First-principles data

## W2Al (P-3m1), (11-20) surface, 11.1 Å film
HSE results
workfunction: 5.00 eV

## C₄NbTa₂W (112̄0) (R3m, no. 160), 6.2 Å thick layer
r²SCAN results
workfunction: 4.21 eV

## InLa₂Pd₆ (101̄1) (P3̄m1, no. 164), 15.5 Å thick layer
GGA-PBEsol results
workfunction: 2.96 eV

## tetragonal zircon BiVO4 (I41/amd), Nb substituting for V, 1 in 6
r²SCAN results
a-axis length: 7.329 angstrom
length of lattice vector c: 6.501 angstrom
average distance from the dopant site to its 4 nearest neighbors: 1.840 angstrom
ΔV/V (per-atom volumes): 1.623 %

## AuIn₂Pd (110) (Fm3̄m, no. 225), 11.7 Å thick layer
r²SCAN+rVV10 results
surface formation energy: 0.80 J/m2

## Au₂InNi (100) (I4/mmm, no. 139), 6.1 Å thick layer
HISS results
workfunction: 4.77 eV

## Ag₂InZr (Fm3̄m, no. 225)
r²SCAN results
atomic volume: 19.3 A^3/atom

## MgZnO2 (Pmm2), Ag substituting for Zn (site 2 of 3), 1 in 8
r²SCAN+D3(BJ) results
computed width of the largest electronic gap close to E_F: 1.536 eV
computed E_gap (HOMO-LUMO): 0.000 eV
expt.: Mg0.5Zn0.5O (alloy): band gap = 4.5 eV (film)